monoclinic InGa2AlAsN3 (space group Cm) | PBEsol | heat of formation: -0.28 eV per atom